Simulation summary

Task: estimate the PBEsol at r2SCAN's lattice result for a carbon interstitial (Cᵢ) in alpha-aluminium oxide (charge 0, C1 symmetry).
Answer: bond length C-O (at the defect) 1.316 Å

Task: estimate the r2SCAN+rVV10 result for a C atom (in C4O4W; bonded to O and W; one of 3 alike) of reacted W(CO)6 (split into C4O4W (on Rh) and 2 × CO (on Rh)) on uncovered (111) face of rhodium (coverage 1.01 per nm²) (remark: other products may be lower).
Answer: bond length C-O 1.14 Å, bond length C-W 2.03 Å and height above the adsorbate-free surface's top heavy atom 3.6 Å

Task: estimate the r2SCAN+rVV10 result for a C atom (in C10H14CuO4; bonded to O and 2 C, and to 2 Mo of the surface) of the adsorbed product of the step Cu(acac)2 → Cu(acac)* + acac* on uncovered (110) face of molybdenum (coverage 0.89 per nm²) (remark: the product may have lower forms).
Answer: bond length C-O 1.45 Å, bond length C-C 1.52 Å, shortest bond length C-Mo (to the surface) 2.44 Å, longest bond length C-Mo (to the surface) 2.50 Å and height above the adsorbate-free surface's top heavy atom 2.0 Å

Q: What does r2SCAN+rVV10 give for a C atom (in C5O5W; bonded to O and W; one of 3 alike) of reacted W(CO)6 (split into C5O5W (on Ru) and CO (on Ru)) on uncovered (0001) face of ruthenium (coverage 0.99 per nm²) (remark: other products may be lower)?
A: The bond length C-O is 1.15 Å, the bond length C-W is 2.02 Å and the height above the adsorbate-free surface's top heavy atom is 3.2 Å.

Q: What does r2SCAN give for C on O's site next to Ca on Ga's site in β-Ga2O3 (C2/m) (charge 0, at a 6-fold site of Ga and a 3-fold site of O, C1 symmetry)?
A: The bond length C-O (at the defect) is 1.431 Å and the net spin moment is 1 μB.

Task: estimate the r2SCAN+rVV10 result for a C atom (bonded to O and Co, and to Si and Ti of the surface) of intact adsorbed CoCp(CO)2 on pristine C54 TiSi₂(001) (coverage 0.64 per nm²) (remark: the thin slab distorts; the surface is metastable, as it has a lower form; at best metastable, as a reacted form is lower; a bond of the surface opens).
Answer: bond length C-O 1.25 Å, bond length C-Co 1.81 Å, bond length C-Si (to the surface) 2.17 Å, bond length C-Ti (to the surface) 2.18 Å and height above the adsorbate-free surface's top heavy atom 1.6 Å

Task: estimate the r2SCAN+rVV10 result for a C atom (bonded to O and 2 C; one of 2 alike) of intact adsorbed acetylacetone (enol) on amorphous HfO₂ with 6.7 OH groups/nm² (coverage 0.84 per nm²) (remark: one small patch, and a learned potential made the glass).
Answer: bond length C-O 1.27 Å, shortest bond length C-C 1.42 Å, longest bond length C-C 1.49 Å and height above the adsorbate-free surface's top heavy atom -0.7 Å

Q: What does r2SCAN+rVV10 give for a C atom (bonded to O and 2 C) of intact adsorbed acetone on dried amorphous SiO2, with strained, exposed Si and 1.4 free OH per nm² (coverage 0.69 per nm²) (remark: one small patch, and a learned potential made the glass; the surface is metastable, as it has a lower form; at best metastable, as a reacted form is lower)?
A: The bond length C-O is 1.25 Å, the shortest bond length C-C is 1.47 Å, the longest bond length C-C is 1.48 Å and the height above the adsorbate-free surface's top heavy atom is 0.9 Å.

Q: What does r2SCAN+rVV10 give for a C atom (bonded to O and 2 C, and to Ge of the surface) of intact adsorbed hexafluoroacetylacetone (enol) on adsorbate-free (100) surface of Si₀.₅Ge₀.₅ with p(2×2)-ordered tilted dimers (coverage 0.82 per nm²) (remark: one random arrangement of the alloy)?
A: The bond length C-O is 1.43 Å, the shortest bond length C-C is 1.49 Å, the longest bond length C-C is 1.52 Å, the bond length C-Ge (to the surface) is 2.03 Å and the height above the adsorbate-free surface's top heavy atom is 1.5 Å.

Task: estimate the r2SCAN+rVV10 result for a C atom (bonded to O and S, and to 2 Ni of the surface) of intact adsorbed COS on bare NiAl(110) (coverage 1.08 per nm²) (remark: at best metastable, as a reacted form is lower).
Answer: bond length C-O 1.30 Å, bond length C-S 1.78 Å, shortest bond length C-Ni (to the surface) 1.89 Å, longest bond length C-Ni (to the surface) 2.30 Å and height above the adsorbate-free surface's top heavy atom 1.3 Å

Task: estimate the r2SCAN+rVV10 result for a C atom (in C3H5O2; bonded to 2 O and C) of reacted EtCOOH (split into C3H5O2 (on Ta) and H (on Ta)) on clean, distorted cubic TaN(100) surface (coverage 0.65 per nm²) (remark: the thin slab distorts; the surface is metastable, as it has a lower form; other products may be lower).
Answer: bond length C-O 1.27 Å, bond length C-C 1.50 Å and height above the adsorbate-free surface's top heavy atom 2.1 Å

Task: estimate the r2SCAN+rVV10 result for a C atom (in C5CrO5; bonded to O and Cr, and to 2 Ru and Al of the surface; one of 2 alike) of reacted Cr(CO)6 (split into C5CrO5 (on Al and Ru) and CO (on Al and Ru)) on clean (110) surface of RuAl (coverage 1.00 per nm²) (remark: other products may be lower).
Answer: bond length C-O 1.24 Å, bond length C-Cr 1.97 Å, shortest bond length C-Ru (to the surface) 2.19 Å, longest bond length C-Ru (to the surface) 2.21 Å, bond length C-Al (to the surface) 2.21 Å and height above the adsorbate-free surface's top heavy atom 1.6 Å